DFT results

CsAlVF₆ [Imma, No. 74]; r2SCAN+U shifted to the HSE06 gap; long-wavelength refractive index 1.48; high-frequency dielectric constant 2.18; 589 nm refractive index 1.48; zero-frequency electronic birefringence Δn(0) 0.010; double refraction for 589 nm light 0.011; V-number 83
Cu₂Au₃Ga₂ [C2/m, No. 12]; r²SCAN; volume per atom 15.5 Å³ per atom
C₂₄H₂₄Cu₂N₆O₁₂ [P1̄, No. 2]; r2SCAN+rVV10; effective mass of holes in the [11̄0] direction 12 m_e
Zr₂Zn₃Al [Pmm2, No. 25]; r²SCAN (remark: metallic, and in good metals electrons carry most of the heat); B/G ratio 1.38; v_l 5.91 km/s; v_t 3.59 km/s; mean acoustic wave velocity 3.97 km/s; characteristic Debye temperature Θ 457 K; κ_min 1.1 W/(m K)
LaFeGe3 [I4mm]; r²SCAN; absorptive part of the interband relative permittivity at 0.5 eV 41; absorptive part of the interband relative permittivity at 0.75 eV 28; absorptive part of the interband relative permittivity at 1 eV 34; absorptive part of the interband relative permittivity at 1.25 eV 31; absorptive part of the interband relative permittivity at 1.5 eV 28; absorptive part of the interband relative permittivity at 2 eV 23
RhZn₄Ga [C2/c, No. 15]; r²SCAN; volume per atom 14.3 Å³ per atom
ZrRh₄Zn₃ [P4/mmm, No. 123]; r²SCAN; wavelength of the dip in R(λ) 490 nm; reflectivity at the dip wavelength 50 %
NaLaCdTe₃ [Cmcm, No. 63]; r2SCAN+rVV10; formation energy per atom -1.21 eV per atom
YNbAl₄ [F4̄3m, No. 216]; r²SCAN; 4d orbital population per Y atom (occupied states) 2.3; Y 4d-band center vs. E_F (occupied states) -2.24 eV; 4d orbital population per Nb atom (occupied states) 4.4; Nb 4d-band center vs. E_F (occupied states) -1.49 eV; 3p orbital population per Al atom (occupied states) 2.2; Al 3p-band center vs. E_F (occupied states) -3.70 eV
Mg2Pd5Zn5 [C2/m]; r²SCAN; palladium 4d density of states at the Fermi energy per eV per palladium atom 0.15; zinc 3d density of states at the Fermi energy per eV per zinc atom 0.007
ordered MgIn₀.₅Ga₀.₅ [P4/mmm, No. 123]; r²SCAN; size of the In NMR quadrupolar coupling C_Q 91.2 MHz; highest nuclear quadrupole resonance frequency of indium 15.2 MHz; Ga-site V_zz -2.71 ×10²¹ V/m²; asymmetry parameter η of the Ga EFG tensor 0.00; size of the Ga NMR quadrupolar coupling C_Q 11.2 MHz; highest nuclear quadrupole resonance frequency of gallium 5.61 MHz
RbCuMgS₂ [Cmme, No. 67]; HSE06; calculated bandgap 3.42 eV
C₇H₁₃N₁₃O₅ [P1̄, No. 2]; r2SCAN+rVV10; H–O nearest-neighbor distance 0.97 Å; H–N nearest-neighbor distance 1.01 Å; C–H nearest-neighbor distance 1.08 Å; nearest-neighbour spacing d(N–N) 1.28 Å; C–N nearest-neighbor distance 1.31 Å; O–N nearest-neighbor distance 1.34 Å
ErCuIn [P6̄2m, No. 189]; r²SCAN; bulk modulus B 87 GPa
Ca3Cu2Sn4 [C2/m]; r²SCAN; Fermi-level density of states g(E_F) in the presence of SOC 0.35 per eV per atom
LaNiRuP₂ [I4̄m2, No. 119]; r²SCAN; average interband contribution to Im(ε) in the 800–2500 nm range 41
RbLiPa₂S₅ [I4/mcm, No. 140]; r²SCAN; Li–S nearest-neighbor distance 2.40 Å; Pa–S nearest-neighbor distance 2.72 Å; Rb–S nearest-neighbor distance 3.45 Å
HfTi4Ir [C2/m]; r²SCAN; C44 72.3 GPa; C55 76.3 GPa; C66 75.0 GPa; C15 11.1 GPa; C25 -8.1 GPa; C35 -17.4 GPa
Sc₂ZrFe [Cmcm, No. 63]; r²SCAN; formation energy per atom 0.01 eV per atom
cobaltous chromate (CoCrO₄) [Cmcm, No. 63]; r2SCAN+U; hydrostatic pressure coefficient of the energy gap -19.3 meV/GPa; calculated band-gap deformation potential dE_g/d ln V 1.41 eV; calculated change in the smallest direct energy gap per unit volumetric strain 1.42 eV; volume dependence of the magnetic moment, ∂ln m/∂ln V 0.08; bulk modulus of elasticity 73.1 GPa
C₆H₁₂Li₂O₁₂S₂ [P1̄, No. 2]; r2SCAN+rVV10; 3p orbital population per S atom (occupied states) 1.3; VBM-referenced center of mass of the occupied S 3p partial DOS -7.24 eV
CeV₂O₆(IO₃) [Pbcm, No. 57]; r²SCAN; E_above_hull 22 meV/atom; crystal binding energy relative to isolated atoms 5.33 eV per atom; D_calc 4.62 g/cm3; ΔE_f with SOC -2.234 eV per atom
Au₂RuCl₆ [C2/c, No. 15]; r2SCAN+rVV10; Ru-site V_zz 13.2 ×10²¹ V/m²; asymmetry parameter η of the Ru EFG tensor 0.06; size of the Ru NMR quadrupolar coupling C_Q 147 MHz; highest nuclear quadrupole resonance frequency of ruthenium 44.0 MHz
gamma-In2Se3 [P61]; HSE06; calculated smallest direct gap 1.95 eV; calculated band gap in the presence of spin-orbit coupling 1.87 eV; vs measured: band gap = 1.81 eV (γ)
BaRh₂In [P6₃/mmc, No. 194]; r²SCAN; formation energy per atom -0.40 eV per atom
C11H6ClO3P [P-1]; r2SCAN+rVV10 shifted to the HSE06 gap; direct optical absorption onset E_onset at 1 μm⁻¹ 3.39 eV; calculated absorption onset relative to the band gap 0.04 eV; direct optical absorption onset E_onset at 10 μm⁻¹ 3.44 eV; linear absorption coefficient (direct transitions, 589 nm) 0.00 per μm; photovoltaic efficiency limit of a 0.5 μm film from direct optical transitions 1.8 %
LiLa₂AsO₆ [C2/m, No. 12]; r²SCAN; size of the La NMR quadrupolar coupling C_Q 31.6 MHz; highest nuclear quadrupole resonance frequency of lanthanum 6.32 MHz; As-site V_zz 0.32 ×10²¹ V/m²; asymmetry parameter η of the As EFG tensor 0.94; size of the As NMR quadrupolar coupling C_Q 2.42 MHz; highest nuclear quadrupole resonance frequency of arsenic 1.38 MHz
YPu₂Br₆ [C2/m, No. 12]; r2SCAN+rVV10; total magnetic moment per atom 1.37 μB/atom
NaY₂IrO₆ [P2₁/c, No. 14]; r²SCAN; Ir spin moment magnitude (with SOC) 0.74 Bohr magnetons
C₁₃H₁₄O₃S [P1̄, No. 2]; r2SCAN+rVV10; H–O nearest-neighbor distance 1.01 Å; C–H nearest-neighbor distance 1.08 Å; C–O nearest-neighbor distance 1.23 Å; nearest-neighbour spacing d(C–C) 1.36 Å; C–S nearest-neighbor distance 1.74 Å
Zr4FeRh [I422]; r²SCAN; g(E_F) 0.98 per eV per atom
AuSn₂Se₄ [Cc, No. 9]; r2SCAN+rVV10; reflectance at 450 nm 34 %; reflectance at 550 nm 33 %; reflectance at 633 nm 32 %; reflectance at 650 nm 32 %